First-principles data

With PBEsol, we obtain for a tetragonal RuNb8(101) slab in I4/mmm (12.3 Å slab) a surface energy of 2.78 J/m².

Calculations on a trigonal TlCsTe(11-20) slab in P3m1 (12.4 Å slab) with PBEsol yield a surface energy of 0.15 J/m².